Calculated properties

formula & functional & length of the breaking Hf-C bond in the transition state [angstrom] & modulus of the imaginary harmonic frequency of the transition structure on a rigid slab [cm-1] & net Bader charge of the adsorbate at the transition state [e] & ZPE difference between transition state and initial state [eV] \\
\hline
the reaction Hf(CH3O)(MeCp)2(CH3)(NH3)* → Hf(CH3O)(MeCp)2(NH3)* + CH3* on Hf/N-terminated HfN(100) & rev-vdW-DF2 & 4.22 & 246 & -1.94 & -0.10 \\